- h-BN (space group P63/mmc), O on N's site next to interstitial H, at the measured lattice, charge +1, spin 1/2, about Cs symmetry, nucleus: B with 3 N at 1.44 to 1.46 Å, 2.98 Å from the atom with the most spin, mean of 2 alike: PBEsol on HSE06 geometries a_iso(¹¹B) -3.75 MHz, ¹¹B anisotropic hyperfine constant b (A∥ = a + 2b) 0.77 MHz, boron-11 quadrupole coupling constant (QCC) 3.36 MHz, ∫(ρ↑ − ρ↓) dV over the atom's Voronoi cell 0.006 electrons